{"compound": "CdSnO3 (cadmium metastannate)", "space_group": "R32, no. 155", "system": "-0.8% isotropic strain within the (11-20) plane", "method": "PBEsol", "lattice constant a [Å]": 5.559, "c-axis length [Å]": 14.30, "theoretical density [g cm⁻³]": 7.206, "mean nearest-neighbor separation [Å]": 2.108, "shortest Sn nearest-neighbour distance [Å]": 2.060, "maximum first-shell Sn–neighbour separation r_max [Å]": 2.131, "lab value": "unstrained CdSnO3 (perovskite type, Pnma): density 7.615 g/cm³ (X-ray cell volume)"}
{"compound": "HfTaNbN3 (hafnium tantalum niobium nitride)", "space_group": "P21/m, no. 11", "system": "-2.4% axial strain along [100] at fixed cross-section", "method": "WC", "near-Fermi-level density of states (DOS, window half-width ≈ 0.4 eV) [states/eV per atom]": 0.299}